| Formula | Symmetry | Theory | Bulk modulus B<sub>0</sub> [GPa] |
|---|---|---|---|
| monoclinic BiCu<sub>16</sub>Hg<sub>8</sub>ISi<sub>7</sub>Te<sub>31</sub> | Cm | r²SCAN | 51 |
| tetragonal Li<sub>2</sub>MgSnSe<sub>4</sub> (lithium magnesium tin selenide) | I-4 | r²SCAN+rVV10 | 35 |
| monoclinic AgGeP<sub>3</sub>Si | Cm | r²SCAN | 86 |
| normal spinel Ga<sub>2</sub>MnO<sub>4</sub> | - | r²SCAN+U | 185 |
| monoclinic Cd<sub>4</sub>ZnBe<sub>3</sub>S<sub>8</sub> (cadmium zinc beryllium sulfide) | Pc | r²SCAN+rVV10 | 76 |
| rhombohedral B<sub>6</sub>O<sub>12</sub>W | R-3 | r²SCAN | 48 |
| orthorhombic Al<sub>2</sub>Au<sub>2</sub>Hf<sub>3</sub>NiSn | Imm2 | GGA-PBEsol | 134 |
| VCuSi | P4/nmm | LDA | 201 |
| CoGa3(BO3)4 | P-1 | r²SCAN | 220 |
| rhombohedral Y<sub>2</sub>SnTe (yttrium tin telluride) | R-3m | r²SCAN | 56 |
| tetragonal Ca<sub>3</sub>Ru<sub>4</sub>Si<sub>4</sub> (calcium ruthenium silicide) | I4/mmm | r²SCAN | 88 |
| CsSc2S3 | P-3m1 | r²SCAN | 62 |
| cubic AlO<sub>4</sub>V<sub>2</sub> | - | r²SCAN | 217 |
| NaCo₃Se₃ | P6₃/m | r²SCAN | 34 |
| monoclinic Ta<sub>5</sub>Nb<sub>3</sub>C<sub>4</sub> (tantalum niobium carbide) | Pm | r²SCAN | 261 |
| Y2WO6 | P42/mnm | r²SCAN | 176 |
| MgTiPt2Sb2 | I-42d | r²SCAN+rVV10 | 131 |
| AcTeBr | Pnma | r²SCAN | 28 |
| monoclinic RuTaO<sub>4</sub> (ruthenium tantalum oxide) | C2/m | r²SCAN | 225 |
| rhombohedral OSiY | R-3m | GGA-PBEsol | 104 |
| tetragonal intermetallic Pt<sub>4</sub>Zn<sub>5</sub> | I4/mmm | r²SCAN | 157 |
| double perovskite O<sub>6</sub>Sr<sub>2</sub>TaY | - | r²SCAN | 150 |
| hexagonal Mg<sub>2</sub>NiO<sub>3</sub> (magnesium nickel oxide) | P6<sub>3</sub>/mmc | r²SCAN+U | 179 |
| trigonal TlPa<sub>2</sub>O<sub>6</sub> (thallium protactinium oxide) | P-3m1 | r²SCAN+rVV10 | 138 |